Computed values

Compound	Symmetry	Method	Volume [Å³ per atom]
Ni-Ta-Al compound Ni2TaAl	Fm-3m	r²SCAN	13.0
K2CuV2O6(O2)	P21	r2SCAN+U	16.3
sodium barium bismuth telluride NaBa2BiTe	P4/nmm	r2SCAN+rVV10	39.4
rubidium copper selenide RbCuSe	Cmcm	r2SCAN+rVV10	31.8
Ba-Pd-Ga compound Ba2PdGa	P21/m	r²SCAN	33.3
KVTeO6	P-31c	r²SCAN	14.9
V3Te3I	P3m1	r2SCAN+D4	26.1
NaB5C	P4mm	r²SCAN	9.6
Y-Ir-Sn compound Y3IrSn2	Pnma	r²SCAN	26.2
Ta-Ru-Al compound TaRu4Al3	Im-3m	r²SCAN	13.9
KZn7Pd7NbF48	P1	r2SCAN0	12.5
thallium silver zinc sulfide TlAgZn14S16	P-4m2	r2SCANh	20.3
zirconium ruthenium tungsten nitride Zr24RuW7N48	Cm	r²SCAN	12.4
mercury zirconium nitride Hg4Zr9N6	R-3m	r²SCAN	15.8
Mg-Pd-Cd compound MgPd4Cd3	I4/mmm	r²SCAN	16.6
MoBSb	C2/m	r²SCAN	17.3